DFT results

Within r2SCAN-D4/SMD//B3LYP-D4, B–O bond cleavage in B(OH)2-OSi(OH)3 (a borosilicate glass cluster model) by HF in aqueous solution (explicit solvation by 3 further H2O, 1 mol dm⁻³ etchant, associative mechanism as an alternative to the lowest route found) (remark: this method missed its lab check) is found to have a ΔG‡(25 °C, largest rise from reactants or any earlier minimum) of 41.9 kJ/mol.
the aqueous cleavage of the Si-O bond of Si(OSiH3)(OH)F-OSiH3 (a cluster model of SiO2) by water (helped by H3PO4) (3 further explicit waters, etchant at 1 mol/L, associative path) was studied in ωB97M-V/SMD//B3LYP-D4 (remark: this method missed its lab check), where its ΔG‡(25 °C, largest rise from reactants or any earlier minimum) equals 64.5 kJ/mol, its log10 of the Eyring rate constant per bond (s⁻¹) at 25 °C and 1 M etchant equals 1.5 and its decimal logarithm of the second-order Eyring rate coefficient per bond in dm³ mol⁻¹ s⁻¹ at 25 °C and infinite dilution equals 1.5.
Within ωB97M-V/C-PCM//B3LYP-D4, the Si(OH)2O(SiH2O) ring + OH⁻ reaction (aqueous, Si-O cleavage at Si(OH)2-O, strained SiO2 cluster model) (plus 3 explicit H2O, etchant conc. 1 M, proceeding associatively) (remark: this method missed its lab check) is found to have a ΔG‡(25 °C, largest rise from reactants or any earlier minimum) of 45.3 kJ/mol and a log10 of the Eyring rate constant per bond (s⁻¹) at 25 °C and 1 M etchant of 4.9.
the aqueous cleavage of the Si-H bond of Si(GeH3)(OH)2-H (a cluster model of SiGe) by OH⁻ (3 further explicit waters, etchant at 1 mol/L, an alternative to the lowest path found, associative path) was studied in LC-ωPBE-D3(BJ)/SMD//B3LYP-D4 (remark: this method missed its lab check), where its ΔG‡(25 °C, largest rise from reactants or any earlier minimum) equals 50.5 kJ/mol.
the aqueous oxidation of the Ge-Ge bond of GeH2(GeH3)-GeH3 (a cluster model of germanium) by H2O2 with H3O⁺ (extra explicit H2O: 3, etchant: 1 M and preassociated, oxidation: single-step) was studied in LC-ωPBE-D3(BJ)/SMD//B3LYP-D4 (remark: this method missed its lab check; ωB97M-V's barriers for Ge and SiGe are far above those from measured etch rates), where its ΔG‡(25 °C, largest rise from reactants or any earlier minimum) equals 173.7 kJ/mol and its lg(k/s⁻¹) per bond from Eyring theory at 25 °C and c(preassociated etchant) = 1 mol/L equals -17.6.
Within ωB97M-V/SMD//B3LYP-D4, the aqueous cleavage of the Si-O bond of Si(OPO(OH)2)(OSiH3)2-OSiH3 (a cluster model of SiO2) by HF with H3O⁺ (microsolvated by 3 additional H2O, c(preassociated etchant) = 1 mol/L, associative path) (remark: this method missed its lab check) is found to have a ΔG‡(25 °C, largest rise from reactants or any earlier minimum) of 45.6 kJ/mol and a lg(k/s⁻¹) per bond from Eyring theory at 25 °C and c(preassociated etchant) = 1 mol/L of 4.8.
Within ωB97M-V/C-PCM//B3LYP-D4, Ga–O bond cleavage in GaF2(H2O)-OGa(OH)2(H2O) (a cluster model of Ga2O3) by HF2⁻ in aqueous solution (pathway with the entering group first bound to the metal, at 1 M etchant with 3 more explicit waters) (remark: this method missed its lab check; the metal has fewer neighbors than in many solids, so may react far more easily than its film; the metal may hold too few waters; ωB97M-V's barriers on metals are below measured ones; forms with a further bridge, which can be much lower, were left out) is found to have a ΔG‡(25 °C, largest rise from reactants or any earlier minimum) of 32.4 kJ/mol and a log10 of the Eyring rate constant per bond (s⁻¹) at 25 °C and 1 M etchant of 7.1.
aqueous-phase V–O bond scission by HF + H3O⁺ in the V2O5 model cluster VO(OH)2-OVO(OH)2 (extra explicit H2O: 3, etchant: 1 mol/L, preassociated, pathway: metal binds incoming ligand first) was studied in LC-ωPBE-D3(BJ)/SMD//B3LYP-D4 (remark: this method missed its lab check; the metal has fewer neighbors than in many solids, so may react far more easily than its film; the metal may hold too few waters; ωB97M-V's barriers on metals are below measured ones; forms with a further bridge, which can be much lower, were left out), where its ΔG‡(25 °C, largest rise from reactants or any earlier minimum) equals 46.0 kJ/mol and its lg(k/s⁻¹) per bond from Eyring theory at 25 °C and c(preassociated etchant) = 1 mol/L equals 4.7.
the aqueous cleavage of the Si-N bond of Si(OH)3-NHSi(CH3)3 (a cluster model of SiCN) by water (3 further explicit waters, in pure water, an alternative to the lowest path found, associative path) was studied in ωB97M-V/SMD//B3LYP-D4 (remark: this method missed its lab check; ωB97M-V's Si-N barriers are far below those from measured etch rates), where its ΔG‡(25 °C, largest rise from reactants or any earlier minimum) equals 85.8 kJ/mol.
Within ωB97M-V/SMD//B3LYP-D4, the aqueous cleavage of the Si-O bond of Si(OH)3-OGe(OH)3 (a cluster model of SiGe's oxide) by OH⁻ (3 further explicit waters, etchant at 1 mol/L, associative path) (remark: this method missed its lab check) is found to have a ΔG‡(25 °C, largest rise from reactants or any earlier minimum) of 48.3 kJ/mol, a log10 of the Eyring rate constant per bond (s⁻¹) at 25 °C and 1 M etchant of 4.3 and a decimal logarithm of the second-order Eyring rate coefficient per bond in dm³ mol⁻¹ s⁻¹ at 25 °C and infinite dilution of 8.8.
the aqueous cleavage of the Si-Sn bond of Si(OH)3-SnH3 (a cluster model of SiGeSn) by HF2⁻ (3 further explicit waters, etchant at 1 mol/L, associative path) was studied in r2SCAN-D4/SMD//B3LYP-D4 (remark: this method missed its lab check), where its ΔG‡(25 °C, largest rise from reactants or any earlier minimum) equals 36.5 kJ/mol and its log10 of the Eyring rate constant per bond (s⁻¹) at 25 °C and 1 M etchant equals 6.4.
the aqueous oxidation of the Ge-H bond of Ge(GeH3)2(SiH3)-H (a cluster model of SiGe) by peracetic acid (3 further explicit waters, etchant at 1 mol/L, one-step oxidation) was studied in LC-ωPBE-D3(BJ)/SMD//B3LYP-D4 (remark: this method missed its lab check; B3LYP-D4 and ωB97M-V disagree, so the saddle may be misplaced; ωB97M-V's barriers for Ge and SiGe are far above those from measured etch rates), where its ΔG‡(25 °C, largest rise from reactants or any earlier minimum) equals 138.8 kJ/mol and its log10 of the Eyring rate constant per bond (s⁻¹) at 25 °C and 1 M etchant equals -11.5.
Within ωB97M-V/C-PCM//B3LYP-D4, the neutral aqueous hydrolysis of SiCl(OH)2-Cl at the Si–Cl bond (associative route in pure H₂O, 3 explicit waters in addition to the reactants) (remark: this method missed its lab check) is found to have a ΔG‡(25 °C, largest rise from reactants or any earlier minimum) of 35.3 kJ/mol and a log10 of the Eyring rate constant per bond (s⁻¹) in pure water at 25 °C of 6.6.
Within LC-ωPBE-D3(BJ)/SMD//B3LYP-D4, hydrolytic cleavage of the tin–oxygen bond of the SnO2 model compound Sn(OH)3-OSn(OH)3 by H2O in an aqueous medium (no further explicit waters, etchant at 1 mol/L, hydrolysis) (remark: this method missed its lab check; the metal has fewer neighbors than in many solids, so may react far more easily than its film; the metal may hold too few waters; ωB97M-V's barriers on metals are below measured ones; forms with a further bridge, which can be much lower, were left out) is found to have a ΔG‡(25 °C, largest rise from reactants or any earlier minimum) of 37.2 kJ/mol and a log10 of the Eyring rate constant per bond (s⁻¹) in pure water at 25 °C of 6.3.
Within LC-ωPBE-D3(BJ)/SMD//B3LYP-D4, the aqueous cleavage of the B-N bond of B(OH)2-NHB(NH2)2 (a cluster model of boron nitride) by HF with H3O⁺ (microsolvated by 3 additional H2O, c(preassociated etchant) = 1 mol/L, associative path) (remark: this method missed its lab check) is found to have a ΔG‡(25 °C, largest rise from reactants or any earlier minimum) of 40.4 kJ/mol and a lg(k/s⁻¹) per bond from Eyring theory at 25 °C and c(preassociated etchant) = 1 mol/L of 5.7.
Within DLPNO-CCSD(T)/CBS//B3LYP-D4 plus ωB97M-V/SMD solvation, the aqueous cleavage of the Si-Si bond of Si(SiH3)F2-SiH3 (a cluster model of silicon) by water (3 further explicit waters, in pure water, an alternative to the lowest path found, associative path) (remark: this method missed its lab check) is found to have a ΔG‡(25 °C, largest rise from reactants or any earlier minimum) of 95.5 kJ/mol.
Within ωB97M-V/C-PCM//B3LYP-D4, rupture of the silicon–carbon bond of the low-k organosilicate model compound Si(OSiH3)2(OH)-CH3 by the HF2⁻ anion in an aqueous medium (explicit solvation by 3 further H2O, 1 mol dm⁻³ etchant, associative mechanism as an alternative to the lowest route found) (remark: this method missed its lab check) is found to have a ΔG‡(25 °C, largest rise from reactants or any earlier minimum) of 168.3 kJ/mol.
Within ωB97M-V/SMD//B3LYP-D4, the aqueous oxidation of the Si-Si bond of SiH2(OH)-SiH(SiH3)2 (a cluster model of silicon) by peracetic acid (3 further explicit waters, etchant at 1 mol/L, an alternative to the lowest path found, multistep oxidation) (remark: this method missed its lab check) is found to have a ΔG‡(25 °C, largest rise from reactants or any earlier minimum) of 82.7 kJ/mol.
Si–O bond cleavage in Si(OH)2F-OSiH3 (a cluster model of SiO2) by H2F3⁻ in aqueous solution (plus 3 explicit H2O, etchant conc. 1 M, proceeding associatively) was studied in r2SCAN-D4/SMD//B3LYP-D4 (remark: this method missed its lab check), where its ΔG‡(25 °C, largest rise from reactants or any earlier minimum) equals 28.8 kJ/mol and its log10 of the Eyring rate constant per bond (s⁻¹) at 25 °C and 1 M etchant equals 7.7.
Within ωB97M-V/SMD//B3LYP-D4, the aqueous cleavage of the Si-O bond of Si(CH3)3-OSi(CH3)2(OSi(CH3)3) by OH⁻ (plus 3 explicit H2O, etchant conc. 1 M, proceeding associatively) (remark: this method missed its lab check) is found to have a ΔG‡(25 °C, largest rise from reactants or any earlier minimum) of 83.6 kJ/mol, a log10 of the Eyring rate constant per bond (s⁻¹) at 25 °C and 1 M etchant of -1.9 and a decimal logarithm of the second-order Eyring rate coefficient per bond in dm³ mol⁻¹ s⁻¹ at 25 °C and infinite dilution of -1.9.
Within LC-ωPBE-D3(BJ)/SMD//B3LYP-D4, the rupture of the Si–Si bond in Si(SiH3)(OH)2-SiH3 (a cluster representing silicon) by hydrolysis in aqueous medium with NH3 as promoter (plus 3 explicit H2O, etchant conc. 1 M, proceeding associatively) (remark: this method missed its lab check) is found to have a ΔG‡(25 °C, largest rise from reactants or any earlier minimum) of 52.5 kJ/mol and a log10 of the Eyring rate constant per bond (s⁻¹) at 25 °C and 1 M etchant of 3.6.
Within r2SCAN-D4/SMD//B3LYP-D4, the aqueous Si(OH)F2-OSiH3 + H3PO4 reaction (Si–O cleavage, SiO2 cluster model) (plus 3 explicit H2O, etchant conc. 1 M, proceeding associatively) (remark: this method missed its lab check) is found to have a ΔG‡(25 °C, largest rise from reactants or any earlier minimum) of 44.2 kJ/mol and a log10 of the Eyring rate constant per bond (s⁻¹) at 25 °C and 1 M etchant of 5.1.
the aqueous reaction of H3PO4 with the Si model cluster SiH3-SiH3 that cleaves its Si–Si bond (3 additional explicit water molecules, 1 M etchant, direct pathway without adduct formation) was studied in ωB97M-V/SMD//B3LYP-D4 (remark: this method missed its lab check), where its ΔG‡(25 °C, largest rise from reactants or any earlier minimum) equals 132.4 kJ/mol, its log10 of the Eyring rate constant per bond (s⁻¹) at 25 °C and 1 M etchant equals -10.4 and its decimal logarithm of the second-order Eyring rate coefficient per bond in dm³ mol⁻¹ s⁻¹ at 25 °C and infinite dilution equals -10.4.
the aqueous cleavage of the Si-O bond of SiH2(OH)-OSiH3 (a cluster model of hydrogen silsesquioxane) by OH⁻ (3 further explicit waters, etchant at 1 mol/L, associative path) was studied in ωB97M-V/SMD//B3LYP-D4 (remark: this method missed its lab check), where its ΔG‡(25 °C, largest rise from reactants or any earlier minimum) equals 48.8 kJ/mol, its log10 of the Eyring rate constant per bond (s⁻¹) at 25 °C and 1 M etchant equals 4.2 and its decimal logarithm of the second-order Eyring rate coefficient per bond in dm³ mol⁻¹ s⁻¹ at 25 °C and infinite dilution equals 6.7.
Within r2SCAN-D4/SMD//B3LYP-D4, the aqueous MoO2(OH)-OMoO2OH + H3PO4 reaction (Mo–O cleavage, MoO3 cluster model) (pathway with the entering group first bound to the metal, at 1 M etchant with 3 more explicit waters) (remark: this method missed its lab check; the metal has fewer neighbors than in many solids, so may react far more easily than its film; the metal may hold too few waters; ωB97M-V's barriers on metals are below measured ones; forms with a further bridge, which can be much lower, were left out) is found to have a ΔG‡(25 °C, largest rise from reactants or any earlier minimum) of 26.2 kJ/mol and a log10 of the Eyring rate constant per bond (s⁻¹) at 25 °C and 1 M etchant of 8.2.
Within LC-ωPBE-D3(BJ)/SMD//B3LYP-D4, the aqueous cleavage of the In-As bond of In(OH)2(H2O)-AsH2 (a cluster model of InAs) by H2SO4 (3 further explicit waters, etchant at 1 mol/L, its parts already together, a path on which the metal first binds the new group) (remark: this method missed its lab check; the metal has fewer neighbors than in many solids, so may react far more easily than its film; the metal may hold too few waters; ωB97M-V's barriers on metals are below measured ones) is found to have a ΔG‡(25 °C, largest rise from reactants or any earlier minimum) of 76.6 kJ/mol and a lg(k/s⁻¹) per bond from Eyring theory at 25 °C and c(preassociated etchant) = 1 mol/L of -0.6.
Si–O bond cleavage in Si(OH)F2-OSi(OH)3 (a cluster model of SiO2) by HF2⁻ in aqueous solution (plus 3 explicit H2O, etchant conc. 1 M, proceeding associatively) was studied in ωB97M-V/SMD//B3LYP-D4 (remark: this method missed its lab check), where its ΔG‡(25 °C, largest rise from reactants or any earlier minimum) equals 45.5 kJ/mol, its log10 of the Eyring rate constant per bond (s⁻¹) at 25 °C and 1 M etchant equals 4.8 and its decimal logarithm of the second-order Eyring rate coefficient per bond in dm³ mol⁻¹ s⁻¹ at 25 °C and infinite dilution equals 8.5.
Within LC-ωPBE-D3(BJ)/SMD//B3LYP-D4, the reaction of the F⁻ anion with SiF3–OSi(OH)F2 (model compound for SiO2) that cleaves the Si–O linkage in water (plus 3 explicit H2O, etchant conc. 1 M, proceeding associatively) (remark: this method missed its lab check) is found to have a ΔG‡(25 °C, largest rise from reactants or any earlier minimum) of 44.6 kJ/mol and a log10 of the Eyring rate constant per bond (s⁻¹) at 25 °C and 1 M etchant of 5.0.
Within LC-ωPBE-D3(BJ)/SMD//B3LYP-D4, the aqueous oxidation of the Ge-Si bond of GeH2(SiH3)-SiH3 (a cluster model of SiGe) by H2O2 with NH3 (3 further explicit waters, etchant at 1 mol/L, its parts already together, an alternative to the lowest path found, multistep oxidation) (remark: this method missed its lab check; ωB97M-V's barriers for Ge and SiGe are far above those from measured etch rates) is found to have a ΔG‡(25 °C, largest rise from reactants or any earlier minimum) of 104.1 kJ/mol.
Within PBE0-D3(BJ)/SMD//B3LYP-D4, the aqueous GeH2(SiH3)-SiH3 + H3PO4 reaction (Ge–Si cleavage, SiGe cluster model) (3 additional explicit water molecules, 1 M etchant, direct pathway without adduct formation) (remark: this method missed its lab check; ωB97M-V's barriers for Ge and SiGe are far above those from measured etch rates) is found to have a ΔG‡(25 °C, largest rise from reactants or any earlier minimum) of 179.5 kJ/mol and a log10 of the Eyring rate constant per bond (s⁻¹) at 25 °C and 1 M etchant of -18.7.
the oxidation of the Si–Ge bond in the SiGe cluster model SiHF2-GeH3 by H2O2 in aqueous solution (3 extra explicit H2O, [etchant] = 1 M, multistep oxidation pathway) was studied in LC-ωPBE-D3(BJ)/SMD//B3LYP-D4 (remark: this method missed its lab check; ωB97M-V's barriers for Ge and SiGe are far above those from measured etch rates), where its ΔG‡(25 °C, largest rise from reactants or any earlier minimum) equals 78.1 kJ/mol and its log10 of the Eyring rate constant per bond (s⁻¹) at 25 °C and 1 M etchant equals -0.9.
the aqueous cleavage of the Si-N bond of Si(NHSiH3)3-NH2 (a cluster model of silicon nitride) by H2O2 (keeping its O-O bond) (plus 3 explicit H2O, etchant conc. 1 M, proceeding associatively) was studied in ωB97M-V/SMD//B3LYP-D4 (remark: this method missed its lab check; ωB97M-V's Si-N barriers are far below those from measured etch rates), where its ΔG‡(25 °C, largest rise from reactants or any earlier minimum) equals 54.1 kJ/mol, its log10 of the Eyring rate constant per bond (s⁻¹) at 25 °C and 1 M etchant equals 3.3 and its decimal logarithm of the second-order Eyring rate coefficient per bond in dm³ mol⁻¹ s⁻¹ at 25 °C and infinite dilution equals 3.3.